Within r2SCAN+SOC, HfRuTi2N2 (Pm) is found to have a formation enthalpy of -1.08 eV atom⁻¹.
FrRbK2OBr2 (I4mm) was studied in DFT-LDA (remark: doubtful: it includes the strain energy of another functional's geometry), where its formation enthalpy equals -1.68 eV atom⁻¹.
LiZrRhSn (F-43m) was studied in PET-MAD-S 1.6 (machine-learned potential), where its formation enthalpy equals -0.74 eV atom⁻¹.
SrSe2 (I4/mmm) was studied in PBEsol+D3(BJ) (remark: doubtful: it includes the strain energy of another functional's geometry), where its formation enthalpy equals -1.33 eV atom⁻¹.
Pt5Cd (P4/mmm) was studied in HSE06 hybrid DFT, where its formation enthalpy equals -0.15 eV atom⁻¹.
In2AlGaS4 (I-42m) was studied in PET-MAD-S 1.6 (machine-learned potential), where its formation enthalpy equals -0.81 eV atom⁻¹.
Mg2ZnPb3Se3Te3 (P31m) was studied in rSCAN (remark: doubtful: it includes the strain energy of another functional's geometry), where its formation enthalpy equals -0.75 eV atom⁻¹.
La3Y2LuSe3S3 (Cm) was studied in r2SCAN meta-GGA, where its formation enthalpy equals -2.24 eV atom⁻¹.